Calculated properties

crystal  case  method  remark  result
baddeleyite-type hafnium oxide  sulfur-barium pair (S_O–Ba_Hf), charge -1, spin 1/2, on the O site with 3 Hf at a mean 2.08 Å, about C1 symmetry, nucleus: O with 3 Hf at 2.10 to 2.15 Å, 2.54 Å from the atom with the most spin  r2SCAN on HSE06 geometries  this charge is never the stable one; in a test radical the isotropic part was over 25% off the all-electron value  isotropic ¹⁷O hyperfine coupling a -15.7 MHz; axial ¹⁷O hyperfine coupling b (A∥ = a + 2b) -8.56 MHz
the aqueous cleavage of the Si-O bond of Si(OH)2F-OSiH3 (a cluster model of SiO2) by F⁻  2 further explicit waters, etchant at 1 mol/L, associative path  ωB97M-V/C-PCM//B3LYP-D4  this method missed its lab check; the change with temperature is unreliable  log10 of the Eyring rate per bond in s⁻¹ (80 °C, 1 mol/L of etchant) 4.7